Compound, Space group, Case, Method, Remark, "Hole trapping coefficient at 300 K via direct multiphonon emission, trap charge state 0 prior to capture [cm³/s]", "Thermal activation energy of σ_p near 300 K, hole capture by the defect in charge state 0 [eV]"
CuAu-I ordered InGaAs2, P-4m2, "Tc on Ga's site, net spin 1 μB at charge +1 and 0 μB at charge 0", HSE06 + one-dimensional multiphonon theory, "other routes probably dominate; such values missed their lab check badly, and real capture can be far faster", 9.8e-12, 0.05